Relaxed structures from a DFT study of these cases:
- N on Si's site with added H near the interface of SiO2 on Si(001) (model 3)
- N on Si's site near the interface of SiO2 on Si(001) (model 3)

They can include metastable forms and reference structures, such as a clean host or a free molecule. Learned potentials proposed many of the starting structures, and made any amorphous part.

A periodic cell (H7NO69Si132, charge +1, net moment 1 μB), relaxed in HSE06:
209
Lattice="10.8886 0 0 0 10.8886 0 0.5359 0.1607 30.0152" pbc="T T T"
O 2.798 8.206 0.2
O 8.298 2.731 0.293
Si 1.644 7.113 0.637
Si 1.267 1.303 0.743
Si 4.389 4.137 0.653
Si 3.915 9.331 0.66
Si 7.229 1.585 0.803
Si 7.434 7.415 0.819
Si 9.127 9.139 0.784
Si 9.416 3.796 0.867
Si 2.81 5.436 1.889
Si 2.802 0.046 1.999
Si 8.309 5.55 1.999
Si 0.069 8.223 1.995
Si 5.549 8.233 1.992
Si 5.656 2.797 2.08
Si 8.282 10.883 2.143
Si 10.911 2.632 2.212
Si 4.202 1.41 3.341
Si 4.182 6.794 3.319
Si 1.468 4.109 3.351
Si 6.956 4.208 3.417
Si 9.7 6.811 3.411
Si 1.417 9.592 3.371
Si 6.823 9.59 3.438
Si 9.599 1.314 3.578
Si 2.837 2.759 4.711
Si 2.776 8.175 4.681
Si 8.261 8.188 4.714
Si 5.507 0.07 4.773
Si 8.271 2.824 4.801
Si 0.145 5.455 4.777
Si 5.541 5.502 4.756
Si 0.114 10.866 4.848
Si 4.122 9.556 6.049
Si 1.474 1.403 6.103
Si 6.878 1.451 6.092
Si 4.183 4.125 6.088
Si 1.448 6.837 6.15
Si 6.919 6.856 6.117
Si 9.6 9.507 6.144
Si 9.661 4.153 6.182
Si 8.273 0.083 7.412
Si 5.497 8.207 7.407
Si 2.808 10.91 7.444
Si 11.007 2.733 7.489
Si 5.535 2.777 7.459
Si 2.848 5.481 7.473
Si 8.274 5.535 7.548
Si 10.924 8.166 7.557
Si 6.683 9.794 8.618
Si 4.141 1.429 8.767
Si 9.642 1.351 8.842
Si 1.481 4.107 8.809
Si 6.943 4.082 8.818
Si 4.231 6.833 8.836
Si 1.48 9.522 8.807
Si 9.6 6.845 9.066
H 7.963 8.441 9.8
Si 5.468 0.12 10.16
Si 8.293 2.721 10.199
Si 2.84 2.755 10.171
Si 11.039 5.409 10.227
Si 5.687 5.514 10.16
Si 2.844 8.177 10.183
Si 10.947 10.776 10.165
N 8.581 7.848 10.403
Si 9.56 9.215 11.412
Si 1.506 1.286 11.497
Si 6.891 1.37 11.536
Si 4.306 4.095 11.516
Si 1.559 6.732 11.544
Si 7.224 6.86 11.45
Si 4.215 9.566 11.508
Si 9.713 4.024 11.568
Si 5.708 8.218 12.715
Si 8.203 10.7 12.706
Si 10.985 8.009 12.838
Si 11.094 2.64 12.86
Si 2.97 5.409 12.892
Si 8.396 5.424 12.918
Si 2.872 10.894 12.931
Si 5.585 2.75 12.969
Si 9.625 1.186 13.969
Si 4.392 6.855 14.126
Si 1.455 9.406 14.098
Si 1.597 4.015 14.21
Si 6.988 4.139 14.306
Si 6.906 9.492 14.253
Si 4.215 1.391 14.361
Si 9.696 6.75 14.358
Si 8.405 2.594 15.41
Si 2.88 8.122 15.435
Si 10.902 10.695 15.369
Si 11.136 5.339 15.574
Si 5.81 5.735 15.639
Si 8.268 8.154 15.638
Si 5.592 10.878 15.649
Si 3.063 2.943 15.752
O 1.054 0.852 16.074
Si 10.11 3.581 16.698
Si 4.244 4.607 16.844
Si 1.826 6.534 16.846
Si 4.017 9.588 16.84
Si 7.287 1.136 16.873
Si 9.41 9.727 16.883
Si 0.825 1.972 17.222
O 2.341 2.566 17.222
Si 6.932 7.105 17.27
O 3.044 5.59 17.392
O 8.364 10.893 17.38
H 3.076 10.513 17.526
H 9.599 3.965 18.024
O 6.796 2.018 18.146
O 5.059 4.011 18.112
O 1.09 7.222 18.12
O 9.992 8.967 18.205
Si 5.375 8.518 18.373
O 11.196 1.21 18.544
Si 6.345 3.396 18.863
O 7.585 4.447 18.912
O 9.599 6.415 18.933
Si 10.648 7.663 18.921
Si 8.027 6.004 19.147
O 5.967 9.813 19.206
O 4.76 7.507 19.511
Si 10.938 1.225 20.14
O 5.866 3.078 20.349
O 11.091 8.119 20.402
O 9.354 1.168 20.517
O 0.698 2.589 20.671
O 7.766 6.306 20.73
Si 5.661 10.383 20.703
O 0.723 10.758 20.728
O 4.678 0.769 20.75
O 3.281 2.953 20.994
Si 4.573 7.65 21.124
Si 4.736 2.32 21.215
O 7.062 10.857 21.32
O 1.611 4.944 21.429
Si 10.958 9.417 21.364
O 3.056 7.238 21.484
O 4.936 9.182 21.517
Si 8.613 0.216 21.613
Si 1.812 3.326 21.57
O 9.375 9.679 21.593
O 5.549 6.672 21.945
Si 7.037 6.102 22.174
Si 2.346 6.062 22.338
O 6.985 4.547 22.633
O 5.233 2.506 22.742
O 0.788 9.145 22.771
O 8.745 0.888 23.065
O 1.567 2.78 23.065
O 3.489 5.249 23.139
O 1.357 6.696 23.437
O 7.728 6.947 23.37
Si 6.212 3.482 23.589
H 1.987 3.202 23.818
Si 0.668 8.06 23.957
O 10.027 7.735 24.268
O 7.228 2.547 24.417
Si 8.099 1.189 24.505
O 5.336 4.314 24.667
Si 3.935 5.104 24.673
Si 8.587 7.218 24.715
O 7.182 10.81 24.962
O 2.748 4.217 25.342
O 4.087 6.553 25.35
O 1.353 8.634 25.282
O 9.329 1.445 25.52
O 8.724 5.826 25.547
O 7.952 8.372 25.669
O 5.437 8.828 25.762
H 2.819 10.602 25.9
Si 6.881 9.557 25.95
O 0.758 2.7 26.18
Si 4.542 7.653 26.445
Si 2.131 9.43 26.451
Si 10.154 2.24 26.648
Si 2.033 3.575 26.638
O 9.352 3.611 27
Si 8.966 5.19 27.014
O 3.23 8.38 27.059
O 3.117 2.628 27.367
O 5.301 4.15 27.455
O 6.916 10.181 27.456
O 1.621 4.777 27.627
O 5.389 6.833 27.569
O 1.078 9.938 27.58
O 10.178 6.022 27.728
O 5.364 1.45 27.794
O 10.346 1.185 27.873
O 7.603 5.371 27.858
Si 4.564 2.828 28.046
Si 6.021 5.449 28.127
Si 6.146 0.23 28.526
Si 0.571 5.525 28.589
Si 11.018 10.775 28.584
O 9.911 9.771 29.23
O 1.37 6.718 29.334
O 5.097 10.195 29.349
H 7.683 7.328 29.404
O 7.201 0.925 29.53
O 4.396 3.138 29.631
O 10.9 4.462 29.663
O 5.76 5.368 29.735
H 2.357 2.427 29.808
O 0.958 0.371 29.883

A periodic cell (H7NO69Si132), relaxed in HSE06:
209
Lattice="10.8886 0 0 0 10.8886 0 0.5359 0.1607 30.0152" pbc="T T T"
O 2.787 8.216 0.197
O 8.288 2.74 0.29
Si 1.635 7.123 0.646
Si 4.381 4.149 0.664
Si 3.903 9.34 0.667
Si 1.259 1.314 0.751
Si 7.22 1.595 0.81
Si 7.422 7.428 0.827
Si 9.117 9.15 0.793
Si 9.405 3.805 0.872
Si 2.801 5.447 1.898
Si 2.789 0.055 2.005
Si 8.301 5.563 2.003
Si 0.057 8.231 2.001
Si 5.536 8.245 2.002
Si 5.648 2.809 2.087
Si 10.898 2.64 2.218
Si 8.27 10.895 2.151
Si 4.189 1.423 3.344
Si 4.167 6.809 3.333
Si 1.455 4.119 3.359
Si 6.948 4.226 3.421
Si 9.688 6.821 3.424
Si 1.399 9.601 3.376
Si 6.812 9.601 3.448
Si 9.584 1.329 3.59
Si 2.824 2.77 4.717
Si 2.75 8.185 4.693
Si 8.25 8.199 4.728
Si 5.49 0.085 4.774
Si 8.26 2.849 4.81
Si 0.133 5.464 4.791
Si 5.535 5.519 4.765
Si 0.094 10.871 4.857
Si 4.098 9.567 6.043
Si 1.456 1.412 6.104
Si 6.865 1.476 6.084
Si 4.172 4.142 6.089
Si 6.906 6.873 6.137
Si 9.645 4.175 6.207
Si 1.422 6.85 6.176
Si 9.582 9.521 6.165
Si 8.232 0.107 7.399
Si 5.473 8.245 7.395
Si 2.788 10.919 7.444
Si 10.994 2.737 7.499
Si 5.522 2.795 7.458
Si 2.842 5.492 7.483
Si 8.276 5.572 7.584
Si 10.882 8.161 7.595
Si 6.715 9.761 8.663
Si 9.629 1.338 8.839
Si 4.122 1.445 8.76
Si 1.49 4.097 8.815
Si 6.941 4.089 8.817
Si 4.242 6.843 8.833
Si 1.469 9.521 8.807
Si 9.563 6.873 9.169
H 7.538 8.918 9.548
Si 5.446 0.14 10.126
Si 8.293 2.719 10.197
Si 2.839 2.753 10.177
Si 11.048 5.397 10.209
Si 5.72 5.544 10.167
Si 2.845 8.175 10.181
Si 10.914 10.741 10.172
N 8.735 7.686 10.559
Si 7.331 6.886 11.411
Si 9.533 9.107 11.381
Si 1.497 1.263 11.486
Si 6.889 1.351 11.52
Si 4.326 4.102 11.504
Si 1.558 6.726 11.541
Si 4.232 9.567 11.493
Si 9.718 4.021 11.566
Si 5.747 8.204 12.672
Si 8.214 10.661 12.665
Si 11.008 8.023 12.847
Si 11.095 2.625 12.85
Si 2.981 5.406 12.882
Si 8.382 5.404 12.921
Si 2.879 10.88 12.921
Si 5.595 2.741 12.957
Si 9.629 1.152 13.943
Si 4.422 6.853 14.098
Si 1.484 9.39 14.11
Si 1.605 4.005 14.195
Si 6.911 9.485 14.233
Si 4.221 1.382 14.346
Si 7.002 4.11 14.31
Si 9.707 6.736 14.338
Si 8.42 2.562 15.397
Si 2.913 8.104 15.432
Si 10.912 10.678 15.358
Si 11.146 5.333 15.561
Si 5.819 5.718 15.625
Si 8.277 8.141 15.619
Si 5.604 10.871 15.635
Si 3.069 2.934 15.737
O 1.05 0.84 16.079
Si 10.116 3.573 16.679
Si 4.251 4.596 16.829
Si 1.841 6.519 16.835
Si 4.037 9.579 16.834
Si 7.301 1.119 16.865
Si 9.414 9.709 16.866
Si 0.83 1.972 17.211
O 2.348 2.557 17.212
Si 6.94 7.095 17.255
O 3.052 5.572 17.397
O 8.37 10.871 17.385
H 3.091 10.494 17.53
H 9.598 3.952 18.004
O 6.814 2.002 18.146
O 5.069 3.994 18.1
O 1.102 7.205 18.117
O 10.001 8.953 18.196
Si 5.391 8.51 18.364
O 11.207 1.223 18.548
Si 6.354 3.383 18.848
O 7.591 4.437 18.918
O 9.607 6.401 18.936
Si 10.657 7.648 18.905
Si 8.03 5.998 19.132
O 5.986 9.796 19.216
O 4.766 7.504 19.511
Si 10.939 1.222 20.136
O 5.87 3.069 20.339
O 11.095 8.109 20.393
O 9.355 1.162 20.516
O 4.681 0.761 20.748
O 0.694 2.577 20.698
O 7.766 6.305 20.721
Si 5.666 10.374 20.701
O 0.721 10.751 20.722
O 3.282 2.944 20.989
Si 4.576 7.647 21.118
Si 4.74 2.314 21.202
Si 10.957 9.406 21.349
O 7.06 10.855 21.334
O 1.615 4.936 21.435
O 3.06 7.234 21.485
O 4.935 9.179 21.521
Si 8.615 0.208 21.61
Si 1.819 3.317 21.576
O 9.373 9.669 21.586
O 5.55 6.672 21.948
Si 7.04 6.103 22.164
Si 2.348 6.06 22.337
O 6.987 4.548 22.629
O 5.233 2.506 22.733
O 0.784 9.139 22.761
O 8.755 0.878 23.064
O 1.591 2.779 23.077
O 3.49 5.249 23.142
O 1.355 6.694 23.435
O 7.733 6.946 23.363
Si 6.211 3.481 23.579
H 2.01 3.212 23.825
Si 0.667 8.06 23.951
O 10.027 7.738 24.272
O 7.23 2.545 24.404
Si 8.103 1.189 24.499
O 5.337 4.309 24.663
Si 3.938 5.104 24.675
Si 8.584 7.221 24.712
O 7.183 10.813 24.962
O 2.75 4.223 25.347
O 4.093 6.555 25.348
O 1.356 8.641 25.272
O 9.331 1.453 25.514
O 8.72 5.831 25.546
O 7.946 8.376 25.664
O 5.434 8.833 25.762
H 2.813 10.608 25.902
Si 6.877 9.562 25.953
O 0.755 2.708 26.182
Si 4.54 7.657 26.446
Si 2.124 9.435 26.449
Si 10.151 2.245 26.648
Si 2.03 3.583 26.643
O 9.345 3.616 26.995
Si 8.962 5.196 27.015
O 3.224 8.382 27.053
O 3.113 2.635 27.37
O 5.295 4.158 27.454
O 6.908 10.19 27.456
O 1.615 4.786 27.627
O 5.387 6.84 27.569
O 1.065 9.939 27.57
O 10.175 6.027 27.724
O 5.358 1.457 27.795
O 10.339 1.187 27.866
O 7.597 5.376 27.855
Si 4.56 2.836 28.053
Si 6.016 5.455 28.132
Si 6.139 0.237 28.533
Si 0.564 5.531 28.596
Si 11.013 10.779 28.586
O 9.906 9.781 29.234
O 1.363 6.724 29.336
O 5.088 10.2 29.349
H 7.67 7.345 29.41
O 7.195 0.935 29.53
O 4.391 3.151 29.633
O 10.887 4.464 29.658
O 5.754 5.376 29.736
H 2.349 2.444 29.821
O 0.965 0.384 29.868

A periodic cell (H7NO69Si132, charge +2), relaxed in HSE06:
209
Lattice="10.8886 0 0 0 10.8886 0 0.5359 0.1607 30.0152" pbc="T T T"
O 2.801 8.201 0.198
O 8.303 2.729 0.289
Si 4.393 4.136 0.638
Si 1.646 7.108 0.623
Si 3.918 9.327 0.645
Si 1.267 1.295 0.732
Si 7.233 1.582 0.787
Si 7.44 7.405 0.814
Si 9.132 9.134 0.776
Si 9.423 3.792 0.856
Si 2.811 5.429 1.877
Si 2.805 0.039 1.99
Si 8.315 5.54 1.999
Si 0.078 8.218 1.993
Si 5.551 8.227 1.978
Si 5.662 2.796 2.07
Si 8.285 10.88 2.131
Si 10.918 2.629 2.204
Si 4.202 1.412 3.323
Si 1.472 4.106 3.343
Si 4.188 6.785 3.303
Si 6.96 4.193 3.418
Si 9.709 6.803 3.402
Si 1.43 9.587 3.369
Si 6.827 9.585 3.42
Si 9.607 1.306 3.564
Si 2.841 2.754 4.705
Si 5.543 5.495 4.747
Si 2.789 8.156 4.68
Si 8.263 8.185 4.695
Si 5.509 0.067 4.754
Si 8.288 2.809 4.805
Si 0.15 5.451 4.772
Si 0.122 10.861 4.839
Si 4.116 9.578 6.037
Si 1.47 1.406 6.095
Si 6.854 1.453 6.084
Si 4.18 4.129 6.081
Si 1.446 6.834 6.149
Si 6.928 6.854 6.097
Si 9.604 9.496 6.122
Si 9.664 4.156 6.181
Si 8.305 0.085 7.412
Si 5.494 8.183 7.406
Si 2.797 10.908 7.445
Si 11.011 2.737 7.487
Si 5.535 2.787 7.459
Si 2.846 5.478 7.472
Si 8.268 5.534 7.541
Si 10.926 8.173 7.55
Si 6.548 9.937 8.47
Si 4.144 1.425 8.747
Si 1.493 4.098 8.814
Si 6.941 4.089 8.82
Si 4.214 6.831 8.849
Si 1.472 9.525 8.811
Si 9.647 1.37 8.856
Si 9.599 6.846 9.053
H 7.959 8.437 9.778
Si 5.474 0.117 10.195
Si 2.851 2.744 10.187
Si 8.293 2.737 10.204
Si 11.044 5.406 10.226
Si 5.681 5.515 10.164
Si 2.83 8.178 10.187
Si 10.948 10.783 10.171
N 8.563 7.867 10.381
Si 9.551 9.23 11.415
Si 1.503 1.29 11.508
Si 6.902 1.392 11.548
Si 4.303 4.1 11.527
Si 7.209 6.867 11.456
Si 4.197 9.557 11.52
Si 9.711 4.036 11.576
Si 1.549 6.736 11.552
Si 5.701 8.225 12.73
Si 8.194 10.709 12.719
Si 10.973 8.017 12.842
Si 11.09 2.65 12.868
Si 2.961 5.414 12.9
Si 8.39 5.435 12.924
Si 2.868 10.9 12.943
Si 5.581 2.759 12.982
Si 9.624 1.191 13.976
Si 4.389 6.853 14.135
Si 1.451 9.406 14.104
Si 1.594 4.019 14.221
Si 6.988 4.145 14.317
Si 6.901 9.498 14.265
Si 4.214 1.394 14.371
Si 9.69 6.758 14.367
Si 8.405 2.599 15.419
Si 2.877 8.123 15.44
Si 10.901 10.699 15.377
Si 11.132 5.343 15.582
Si 5.811 5.74 15.65
Si 8.265 8.16 15.649
Si 5.587 10.881 15.66
Si 3.062 2.947 15.762
O 1.053 0.866 16.064
Si 10.111 3.583 16.71
Si 4.01 9.591 16.847
Si 7.284 1.14 16.882
Si 4.243 4.61 16.855
Si 1.821 6.538 16.855
Si 9.41 9.732 16.895
Si 0.825 1.971 17.231
O 2.341 2.567 17.227
Si 6.931 7.11 17.281
O 3.04 5.593 17.393
O 8.363 10.9 17.381
H 3.062 10.519 17.518
H 9.592 3.97 18.03
O 6.793 2.026 18.147
O 5.06 4.016 18.119
O 1.087 7.231 18.122
O 9.99 8.969 18.21
Si 5.369 8.523 18.383
O 11.192 1.197 18.539
Si 6.345 3.401 18.873
O 7.585 4.451 18.909
O 9.599 6.417 18.93
Si 10.647 7.666 18.932
Si 8.03 6.005 19.157
O 5.96 9.821 19.204
O 4.757 7.508 19.512
Si 10.94 1.222 20.141
O 5.87 3.079 20.357
O 11.09 8.121 20.409
O 9.356 1.167 20.515
O 0.705 2.59 20.653
O 7.767 6.308 20.733
Si 5.66 10.386 20.708
O 0.727 10.757 20.729
O 4.678 0.773 20.754
O 3.284 2.959 20.991
Si 4.57 7.65 21.129
Si 4.735 2.323 21.222
O 7.065 10.857 21.317
O 1.609 4.945 21.423
Si 10.961 9.42 21.373
O 3.054 7.238 21.484
O 4.937 9.182 21.517
Si 8.614 0.218 21.615
Si 1.812 3.327 21.563
O 9.378 9.682 21.6
O 5.548 6.67 21.943
Si 7.035 6.101 22.179
Si 2.344 6.061 22.336
O 6.986 4.546 22.634
O 5.231 2.508 22.748
O 0.793 9.146 22.778
O 8.744 0.897 23.063
O 1.562 2.775 23.054
O 3.488 5.247 23.136
O 1.356 6.693 23.437
O 7.725 6.948 23.371
Si 6.212 3.483 23.593
H 1.99 3.189 23.807
Si 0.669 8.055 23.959
O 10.026 7.733 24.267
O 7.227 2.548 24.424
Si 8.097 1.19 24.504
O 5.339 4.32 24.669
Si 3.933 5.103 24.669
Si 8.588 7.217 24.714
O 7.182 10.807 24.957
O 2.751 4.208 25.339
O 1.351 8.624 25.29
O 4.077 6.551 25.352
O 9.325 1.439 25.525
O 8.723 5.823 25.545
O 7.953 8.368 25.672
O 5.438 8.825 25.754
Si 6.881 9.553 25.94
H 2.811 10.605 25.889
O 0.756 2.694 26.18
Si 4.54 7.654 26.439
Si 2.133 9.43 26.446
Si 10.152 2.237 26.646
Si 2.032 3.57 26.63
O 9.353 3.609 27.006
Si 8.963 5.187 27.009
O 3.236 8.388 27.061
O 3.111 2.626 27.374
O 5.295 4.152 27.455
O 6.916 10.176 27.451
O 1.62 4.774 27.62
O 5.388 6.837 27.568
O 1.085 9.938 27.583
O 10.171 6.021 27.733
O 5.366 1.451 27.788
O 10.345 1.185 27.878
O 7.602 5.369 27.86
Si 4.562 2.826 28.038
Si 6.019 5.452 28.117
Si 6.147 0.229 28.511
Si 0.571 5.524 28.577
Si 11.018 10.772 28.576
O 9.912 9.763 29.227
O 1.368 6.718 29.328
O 5.098 10.199 29.345
H 7.695 7.312 29.4
O 7.201 0.919 29.524
O 4.402 3.129 29.631
O 10.912 4.465 29.667
O 5.759 5.372 29.731
H 2.366 2.416 29.8
O 0.948 0.362 29.891
